Computed values

Task: estimate the HSE06 result for S_{i} in SnGeS3 (P2_1/c, no. 14).
Answer: transition level above valence band (+2/0) 0.32 eV, transition level below conduction band (+2/0) 1.84 eV, transition level above valence band (0/-2) 0.95 eV and transition level below conduction band (0/-2) 1.21 eV

Task: estimate the HSE06 result for a (001)-oriented ordered Mg0.5Cd0.5Te surface (P-4m2, no. 115) (top layer half a plane of Cd, then Te, from the bulk band edges).
Answer: electron affinity 3.57 eV

Q: What does r²SCAN give for the (001) surface of MgHfPt6 (P4/mmm) (ending in MgPt over 2 Pt)?
A: The work function is 4.48 eV.

Q: What does HSE06 give for the (001) surface of β-Sr2SiO4 (P21/c) (ending in Sr over O, from the bulk band edges)?
A: The ionization potential is 5.20 eV.

Q: What does r²SCAN give for a (112)-oriented Ga2Pd2La surface (P4/nmm, no. 129) (top layer PdGa, then La2Pd2Ga2)?
A: The outer atoms move out from slab middle (Pd) is -0.46 Å and the outer atoms move out from slab middle (Ga) is -0.14 Å.

Task: estimate the r2SCAN+U result for VNb3O8 (Cm, no. 8).
Answer: formation energy -2.83 eV/atom

Q: What does r²SCAN give for N_{O}-Lu_{Hf} in m-hafnia (remark: the host may rearrange around Lu_Hf–N_O(+5); Lu_Hf–N_O(+5) may not be converged; the host may rearrange around Lu_Hf–N_O(+4))?
A: The transition level above valence band (+5/+4) is -0.54 eV.

Q: What does r²SCAN give for a (110)-oriented Mn6Mg4RbO15 surface (Im-3m, no. 229) (top layer RbMg2O3, then 2 Mn)?
A: The work function is 2.72 eV.

Q: What does r2SCAN+rVV10 give for a substitutionally disordered alloy of B0.933Pd0.067N (P6_3/mmc, no. 194) (remark: The cell didn't keep the structure that is given, since its atoms moved up to 1.4 Å from their sites and it was strained by 8%, so its values are those of a distorted form)?
A: The formation energy is -1.14 eV/atom.

Task: estimate the HSE06 result for a (20-1)-oriented SrP3 surface (C2/m, no. 12) (top layer Sr, then Sr and 6 P, from the bulk band edges).
Answer: electron affinity 2.18 eV

Q: What does r2SCAN with HSE06 band edges give for Zn_{Ti} in LN-type zinc metatitanate?
A: The unpaired electrons (charge +1) is 1, the unpaired electrons (charge 0) is 0.00, the unpaired electrons (charge -1) is 1 and the unpaired electrons (charge -2) is 0.00.

Task: estimate the r2SCAN with HSE06 band edges result for Vac_{Sr} in Ag5YSr2S6 (C2/m, no. 12) (remark: further charges may be stable).
Answer: transition level above valence band (0/-2) 0.32 eV and transition level below conduction band (0/-2) 1.97 eV

Q: What does r²SCAN give for Vac_{Zr}[0] in Pt4Zr3 (R-3, no. 148) (Zr-rich conditions)?
A: The unrelaxed formation energy is 3.95 eV and the change of net moment is 0.0 μB.

Q: What does r2SCAN+rVV10 with HSE06 band edges give for Ca vacancy in Ca4Bi2O (I4/mmm) (site 4c at 0 0.5 0)?
A: The transition level above valence band (0/-1) is 0.01 eV, the transition level below conduction band (0/-1) is 1.42 eV, the transition level above valence band (-1/-2) is 0.03 eV and the transition level below conduction band (-1/-2) is 1.39 eV.

Q: What does r²SCAN give for a single yttrium impurity atom in Ru2DySi2 (I4/mmm, no. 139) (remark: it replaces Dy)?
A: The heat of solution at saturation is 0.00 eV and the change of volume is 0.3 Å³ per solute atom.

Task: estimate the r²SCAN result for a (100)-oriented luzonite-type In0.25Ga0.75P surface (P-43m, no. 215) (top layer half a plane of Ga, then 2 P, from the bulk band edges).
Answer: electron affinity 3.52 eV